DFT results

Q: What does r2SCAN+SOC give for Hf2ZrLiN (hafnium zirconium lithium nitride) (P4/mmm)?
A: The electronic density of states near the Fermi level (within about 0.2 eV) is 0.503 states/eV per atom.

Q: What does MS-PBEl give for CsKBiF6 (P3m1)?
A: The formation energy is -2.32 eV atom⁻¹.

Q: What does r²SCAN give for MgSn2Se3 (magnesium tin selenide) (P-3m1) (remark: doubtful: the gap is so narrow that the bands may be crossed or inverted)?
A: The calculated energy gap is 0.11 eV.

Q: What does PBEsol give for Cs2AgCl7 (I4/mmm) (+2.4% uniaxial strain along [001], other dimensions held)?
A: The strain-induced change in total energy is 1.740 meV atom⁻¹ and the stress along the uniaxial loading direction (positive for tension) is 0.740 GPa.

Task: estimate the HSE06 result for CsYHgSe3 (Cmcm).
Answer: calculated energy gap 2.34 eV
Experiment gives CsYHgSe3 (Cmcm) an optical gap of 2.54 eV (orthorhombic, single crystal, (001) face).

Q: What does PET-OMAD-S (machine-learned potential) give for NaCaHgSb (sodium calcium mercury antimonide) (F-43m) (remark: without LO-TO splitting)?
A: The top zone-centre optical mode is 167 1/cm.

Task: estimate the HSE06 result for Cd4HgSe5 (cadmium mercury selenide) (R3m) (at 8 GPa).
Answer: cell volume per atom 25.8 Å^3/atom

Task: estimate the AM05 result for Pd3Mg2In intermetallic (P-3m1).
Answer: cell volume per atom 16.3 Å^3/atom